Computed values

According to WC, the (001) surface of Ta3Al2C (P4132) (7.0 Å film) (remark: doubtful: it includes the strain energy of another functional's geometry) has a γ$_{surf}$ of 3.02 J/m^2.

According to DFT (r2SCAN), the (110) facet of RuIr$_{4}$ (I4/m) (8.5 Å thick) has a γ$_{surf}$ of 3.45 J/m^2.

At the DFT (r2SCAN) level, the (010) facet of MgRhSi$_{2}$ (Cmcm) (17.9 Å thick) shows a γ$_{surf}$ of 1.20 J/m^2.

At the DFT-PBEsol level, the (110) surface of BaZrF6 (Cmme) (15.8 Å film) shows a γ$_{surf}$ of 0.31 J/m^2.

According to SCAN, the (110) facet of RbAuC$_{2}$ (P4/mmm) (6.3 Å thick) (remark: doubtful: it includes the strain energy of another functional's geometry) has a γ$_{surf}$ of 0.16 J/m^2.

At the HSE12s level, the (110) facet of Pt$_{3}$Ag$_{7}$ (Pmm2) (4.6 Å thick) (remark: doubtful: it includes the strain energy of another functional's geometry) shows a γ$_{surf}$ of 0.99 J/m^2.

At the SevenNet-l3i5 (machine-learned potential) level, the (100) facet of MgAg$_{2}$GeTe$_{4}$ (I$\bar{4}$2m) (6.3 Å thick) shows a γ$_{surf}$ of 0.15 J/m^2.

According to r²SCAN-L, the (100) facet of HfCuSi$_{2}$ (P4/nmm) (5.5 Å thick) (remark: doubtful: it includes the strain energy of another functional's geometry) has a γ$_{surf}$ of 1.98 J/m^2.

According to DFT (r2SCAN), the (001) facet of Au$_{5}$Ag$_{6}$Cu (Immm) (6.0 Å thick) has a γ$_{surf}$ of 1.03 J/m^2.

According to hybrid DFT (HSE06), the (010) surface of ScWO4 (Cmmm) (6.9 Å film) (remark: doubtful: it includes the strain energy of another functional's geometry) has a γ$_{surf}$ of 0.74 J/m^2.

According to DFT (r2SCAN), the (010) surface of La2NiAgZn (P21/m) (6.7 Å film) has a γ$_{surf}$ of 1.01 J/m^2.

According to HSEsol, the (110) facet of YScPt$_{2}$ (Fm$\bar{3}$m) (7.1 Å thick) (remark: doubtful: it includes the strain energy of another functional's geometry) has a γ$_{surf}$ of 1.24 J/m^2.

At the DFT (r2SCAN) level, the (100) facet of CaTl$_{2}$I$_{4}$ (C2/m) (19.6 Å thick) (remark: doubtful: it includes the strain energy of another functional's geometry) shows a γ$_{surf}$ of 0.06 J/m^2.

At the DFT-PBEsol level, the (001) facet of CsYbI$_{3}$ (Pnma) (12.5 Å thick) shows a γ$_{surf}$ of 0.20 J/m^2.

According to DFT (r2SCAN), the (11$\bar{2}$0) facet of PdPt$_{2}$NiGe$_{2}$ (P3m1) (8.0 Å thick) has a γ$_{surf}$ of 1.53 J/m^2.

At the MACE-MPA-0 (machine-learned potential) level, the (11$\bar{2}$0) facet of Y$_{2}$SnN (R$\bar{3}$m) (3.5 Å thick) shows a γ$_{surf}$ of 0.80 J/m^2.

According to DFT-PBEsol, the (0001) surface of Mn2Ga2Sn (P-3m1) (5.0 Å film) has a γ$_{surf}$ of 1.48 J/m^2.

According to PET-MAD-S 1.6 (machine-learned potential), the (10$\bar{1}$0) facet of ScAgGe (P$\bar{6}$2m) (7.9 Å thick) has a γ$_{surf}$ of 1.45 J/m^2.

According to DFT (LDA), the (010) facet of Sc$_{2}$SbBi (Pbcm) (3.6 Å thick) (remark: doubtful: it includes the strain energy of another functional's geometry) has a γ$_{surf}$ of 0.88 J/m^2.

At the DFT-PBEsol level, the (10$\bar{1}$0) facet of Ti$_{6}$In$_{2}$O (P$\bar{3}$m1) (5.1 Å thick) shows a γ$_{surf}$ of 1.80 J/m^2.

According to PBEsol+D3(BJ), the (010) facet of BaAu$_{2}$GeTe$_{4}$ (I222) (4.0 Å thick) (remark: doubtful: it includes the strain energy of another functional's geometry) has a γ$_{surf}$ of 0.46 J/m^2.

At the r²SCAN+SOC level, the (010) facet of Ba$_{2}$Pt$_{2}$In (C2/c) (9.3 Å thick) (remark: doubtful: it includes the strain energy of another functional's geometry) shows a γ$_{surf}$ of 0.83 J/m^2.

According to PET-OMat-S (machine-learned potential), the (100) facet of La$_{2}$Sc$_{2}$Ge$_{2}$N (I4/mmm) (10.9 Å thick) has a γ$_{surf}$ of 1.09 J/m^2.

According to hybrid DFT (HSE06), the (010) surface of HgZn4S3Te2 (Cm) (4.1 Å film) has a γ$_{surf}$ of 0.18 J/m^2.

At the r²SCAN-L level, the (010) facet of Co$_{4}$Al$_{5}$Si (C2/m) (4.0 Å thick) (remark: doubtful: it includes the strain energy of another functional's geometry) shows a γ$_{surf}$ of 1.85 J/m^2.

At the r²SCAN+rVV10 level, the (100) facet of ScPt$_{2}$Zn (I$\bar{4}$m2) (7.6 Å thick) (remark: doubtful: it includes the strain energy of another functional's geometry) shows a γ$_{surf}$ of 2.08 J/m^2.

At the r²SCAN+rVV10 level, the (100) facet of Hf$_{2}$CoGe$_{2}$ (P4/mbm) (9.3 Å thick) shows a γ$_{surf}$ of 2.04 J/m^2.

According to DFT (r2SCAN), the (010) facet of Rb$_{4}$Hg$_{2}$O (C2/m) (4.2 Å thick) has a γ$_{surf}$ of 0.17 J/m^2.

At the hybrid DFT (HSE06) level, the (100) facet of IrB (P4/nmm) (4.3 Å thick) (remark: doubtful: it includes the strain energy of another functional's geometry) shows a γ$_{surf}$ of 2.56 J/m^2.

According to PET-MAD-S 1.6 (machine-learned potential), the (10$\bar{1}$0) facet of Ti$_{2}$Ge (P6$_{3}$/mmc) (11.6 Å thick) has a γ$_{surf}$ of 2.14 J/m^2.

At the DFT (r2SCAN) level, the (11-20) surface of KBaSb (P63/mmc) (11.9 Å film) shows a γ$_{surf}$ of 0.45 J/m^2.

At the DFT-PBEsol level, the (110) facet of Mg$_{4}$YPt$_{5}$ (P4/mmm) (9.4 Å thick) shows a γ$_{surf}$ of 1.17 J/m^2.